Computed values

When the L12 Al3Sc(111) / 7 atomic planes of N-terminated rock-salt TaN(111) / L12 Al3Sc(111) junction (listed from the bottom up, matched at 4:13:4 surface cells, strained by up to 2.1%, each crystal's close-packed rows turned from the last one's by 14° then 14°, the two leads aligned) is calculated with RPBE (remark: the same calculation in r2SCAN missed its lab check; an idealized interface), the W_ad at the lower Al3Sc/TaN interface is 1.11 J/m^2.
When the Rh(111)/Nb(110)/Rh(111) heterostructure (fcc/bcc/fcc, 4 atomic planes of Nb) (bottom layer first, near-coincidence cell with 11, 9 and 11 surface unit cells, strain no more than 0.4%, twist angles between neighbouring crystals' close-packed directions θ_1 = 5°, θ_2 = 5°, parallel lead orientations (no twin)) is calculated with RPBE (remark: the same calculation in r2SCAN missed its lab check; an idealized interface), the adhesion energy between the niobium layer and the upper rhodium is 4.39 J/m^2.
When the Cu/ZrN/Cu via interface, fcc Cu(111) on both sides, with 4 atomic planes of rock-salt ZrN(001) (bottom to top, 15:8:15 surface-cell matching, strain up to 1.7%, close-packed rows parallel, leads aligned) is calculated with r2SCAN (remark: this method missed its lab check; an idealized interface), the work of adhesion of the interface between the lower Cu and the ZrN layer is 1.67 J/m^2.